{"formula": "trigonal ordered Mg₀.₁₂₅Cd₀.₈₇₅O", "sg": "P3m1", "case": "Au_Cd center (site 2 of 3), 1 in 21", "xc": "SOGGA", "remark": "doubtful: the moment doesn't fit the electron count, so bands are partly filled on this k-mesh", "calculated gap between the highest occupied and lowest unoccupied levels [eV]": 0.000}
{"formula": "monoclinic Ti₂La₂SiO₉", "sg": "C2/m", "case": "Ca_La center (19-fold site), 1 in 4", "xc": "HSE", "calculated gap between the highest occupied and lowest unoccupied levels [eV]": 2.260, "M_tot per cell [Bohr magnetons]": 1, "largest single-site spin moment (m_max) [Bohr magnetons]": 0.438}
{"formula": "monoclinic Al₅Ga₃N₄P₄", "sg": "Pm", "case": "Ge_Ga center (next to 3 N and 1 P), 1 in 6", "xc": "r²SCAN+SOC", "calculated gap between the highest occupied and lowest unoccupied levels [eV]": 0.000}
{"formula": "stannite SnHgCu₂Te₄", "case": "Li_Hg center, 1 in 5", "xc": "LDA", "calculated gap between the highest occupied and lowest unoccupied levels [eV]": 0.000}